When Al on Hf's site next to a vacancy of O in HfO2 [Pca21] (charge +2, spin 1/2, on the O site with 4 Hf at a mean 2.18 Å, about C1 symmetry, nucleus: Hf with 7 O at 2.05 to 2.28 Å, 3.7 Å from the atom with the most spin) is calculated with r2SCAN on HSE06 geometries (remark: the electron may be partly the host's own; the isotropic part lacks core polarization), the A_iso(¹⁷⁷Hf) is -8.19 MHz and the axial part (A∥ − A_iso)/2 of the ¹⁷⁷Hf hyperfine tensor is 0.24 MHz.